DFT results

KGaSe2 [C2/c] by SCAN+rVV10 -> orientationally averaged effective hole mass (harmonic average) 1.058 m_e
NbAu2 [P6/mmm], In substituting for Nb, 1 in 9 by optB86b-vdW -> density of states N(E) averaged over approximately EF ± 0.4 eV 0.470 states/eV per atom
breyite (monocalcium silicate), Bi at the Si position (Bi_Si) (site 1 of 3), 1 in 6 by DFT-LDA -> net magnetic moment of the simulation cell (spin only) 1 μ_B, highest spin moment of any atom 0.241 μ_B
(1 1 1)-oriented CmPd3 surface [Pm-3m], 9.4 Å film by DFT (PBEsol) (remark: not the ground state) -> density of states N(E) averaged over approximately EF ± 0.2 eV 0.393 states/eV per atom, spin polarization near EF 17.04 %, highest spin moment of any atom 6.638 μ_B